Simulation summary

## AlSSi (R$\bar{3}$m), neutral S-site vacancy (V$_{\mathrm{S}}$)
HSE06 results
total magnetic moment difference (cell with one vacancy minus perfect cell): 0.00 μ_B

## CHfNSc (P4/mmm), neutral Sc-site vacancy (V$_{\mathrm{Sc}}$)
r²SCAN results
total magnetic moment difference (cell with one vacancy minus perfect cell): 0.84 μ_B

## InRhSc$_{2}$Zr$_{2}$ (P4/mmm), neutral In-site vacancy (V$_{\mathrm{In}}$)
r²SCAN results
total magnetic moment difference (cell with one vacancy minus perfect cell): 3.19 μ_B

## Bi2SnS4 (R-3m), neutral Bi vacancy
r²SCAN results
total magnetic moment difference (cell with one vacancy minus perfect cell): 0.97 μ_B